1. chromium disilicide (No. 139), (0 0 1)-oriented surface, NSP calculation: DFT (PBE) surface energy 2.43 J/m2
2. gudmundite (FeSSb), (1 0 0)-oriented surface, NSP calculation: r²SCAN+rVV10 surface energy 1.32 J/m2
3. actinium ruthenium germanide (AcRuGe) (No. 109), (1 1 2)-oriented surface: r2SCAN meta-GGA surface energy 0.89 J/m2
4. low cristobalite (silicon dioxide), (1 1 2)-oriented surface: r²SCAN+rVV10 surface energy 1.83 J/m2 [expt.: SiO2 (phase not stated): mean surface energy = 0.3 J/m²]
5. strontium iridium silicide (SrIr$_2$Si$_2$) (No. 139), (0 0 1)-oriented surface: DFT (PBE) surface energy 1.05 J/m2
6. iridium diboride (No. 59), (1 1 0)-oriented surface: r²SCAN+rVV10 surface energy 1.43 J/m2
7. sodium lithium tin oxide (Na$_4$Li$_2$SnO$_5$) (No. 107), (1 0 1)-oriented surface: r²SCAN+rVV10 surface energy 0.85 J/m2
8. silver titanium tantalum sulfide (AgTi$_2$TaS$_6$) (No. 148), (0001)-oriented surface, terminated at a different atomic plane: r²SCAN+rVV10 surface energy 0.51 J/m2